DFT results

TlPbAl3SiO8 (space group Pc) / DFT (r2SCAN) / computed band gap: 4.4 eV
Tb2MgNi6Al8Si (space group Cmmm) / DFT (PBEsol) (remark: 4f levels left out) / computed band gap: 0.0 eV